DFT results

dissociative electron attachment to gas-phase SiF<sub>2</sub>I yielding I⁻ and SiF<sub>2</sub>; CCSD(T)//ωB97X-D3(BJ) (remark: not checked against measurements); thermochemical threshold energy at 0 K: -1.88 eV
gas-phase dissociative electron attachment e⁻ + InCl2(SMe) → InCl2 + SMe⁻; B2GP-PLYP-D3(BJ)//ωB97X-D3(BJ) (remark: not checked against measurements); thermochemical threshold energy at 0 K: 1.05 eV
dissociative attachment reaction e⁻ + La(SiH<sub>3</sub>)<sub>3</sub>(g) → La(SiH<sub>3</sub>)<sub>2</sub>⁻(g, rearranged) + SiH<sub>3</sub>(g); CCSD(T)//ωB97X-D3(BJ) (remark: not checked against measurements); thermochemical threshold energy at 0 K: 0.53 eV
gas-phase dissociative electron attachment e⁻ + c-C5H10 → C5H9⁻ (SMILES [CH]1CCCC1) + H, parent molecule: cyclopentane; PBE0-D3(BJ)//ωB97X-D3(BJ) (remark: not checked against measurements); thermochemical threshold energy at 0 K: 4.20 eV
the gas-phase dissociative ionization e⁻ + BCl2(OH2) → BCl(OH2) + Cl⁺ + 2 e⁻; B2GP-PLYP-D3(BJ)//ωB97X-D3(BJ) (remark: not checked against measurements; a ligand is only loosely held, with no true bond); thermochemical threshold energy at 0 K: 16.57 eV
dissociative ionization of gaseous BCl<sub>3</sub>(PH<sub>3</sub>) by electron impact to give BCl<sub>3</sub> + PH<sub>3</sub>⁺ + 2 e⁻; CCSD(T)//ωB97X-D3(BJ) (remark: not checked against measurements); thermochemical threshold energy at 0 K: 10.03 eV
the gas-phase dissociative ionization e⁻ + CClBrI2 → CClBrI⁺ + I + 2 e⁻; r²SCAN-D4//ωB97X-D3(BJ); thermochemical threshold energy at 0 K: 9.12 eV
gas-phase dissociative electron attachment e⁻ + cyclopentanone → C5H7O⁻ (SMILES O=C1[CH]CCC1) + H; PBE0-D3(BJ)//ωB97X-D3(BJ) (remark: not checked against measurements); thermochemical threshold energy at 0 K: 2.25 eV
ion-pair production in the gas phase (e + HfOCl → HfCl⁺ + O⁻ + e); r²SCAN-D4//ωB97X-D3(BJ) (remark: not checked against measurements); thermochemical threshold energy at 0 K: 13.23 eV
the gas-phase dissociative electron attachment e⁻ + Hf(O)H2 → Hf(O)H⁻ + H; PBE0-D3(BJ)//ωB97X-D3(BJ) (remark: not checked against measurements); thermochemical threshold energy at 0 K: 1.53 eV
gas-phase DEA reaction RhO(OH)<sub>2</sub> + e⁻ → Rh(OH)<sub>2</sub>⁻ + O; PBE0-D3(BJ)//ωB97X-D3(BJ) (remark: not checked against measurements); thermochemical threshold energy at 0 K: 1.94 eV
gas-phase dissociative ionization e⁻ + Me2S2 → SMe⁺ + SMe + 2 e⁻, parent molecule: dimethyl disulfide; ωB97M-V//ωB97X-D3(BJ) (remark: not checked against measurements); thermochemical threshold energy at 0 K: 11.93 eV